First-principles data

(0001)-oriented α-quartz (SiO2) with 9.7 × 10¹⁴ geminal surface hydroxyls per cm², etch step (*O)2SiCl2 + HCl(g) → (*O)SiCl3 + *OH (HCl breaking the Si-O back bond), lateral cell size: 1.44 nm² | r2SCAN+rVV10 | slab HOMO energy vs. vacuum before the reaction step: -8.15 eV | vacuum-referenced lowest unoccupied eigenvalue of the slab prior to the step: -1.89 eV | shift in the cell's outward dipole moment in the adsorbed-product state, referenced to the surface before the step: -0.08 e Å